With r2SCAN+rVV10, we obtain for GaNiY$_{2}$ in P2$_{1}$/m a rigidity modulus of 27 GPa and an E of 72 GPa.
With r2SCAN, we obtain for Al$_{20}$MoO$_{48}$Y$_{11}$ in F222 a rigidity modulus of 112 GPa and an E of 281 GPa.
Calculations on EuPd$_{4}$Pr in F$\bar{4}$3m with r2SCAN yield a rigidity modulus of 37 GPa and an E of 101 GPa.
Calculations on Ba$_{7}$F$_{8}$In$_{2}$Se$_{6}$ in C2/m with r2SCAN yield a rigidity modulus of 20 GPa and an E of 52 GPa.
With r2SCAN, we obtain for AsOY$_{2}$ in R$\bar{3}$m a rigidity modulus of 59 GPa and an E of 149 GPa.
Calculations on Nb$_{3}$O$_{24}$Sc$_{11}$ in P1 with r2SCAN+rVV10 yield a rigidity modulus of 82 GPa and an E of 214 GPa.
With r2SCAN, we obtain for NPtScTi$_{2}$ in Cmcm a rigidity modulus of 77 GPa and an E of 201 GPa.
With r2SCAN, we obtain for ScRhSb in F-43m a rigidity modulus of 48 GPa and an E of 128 GPa.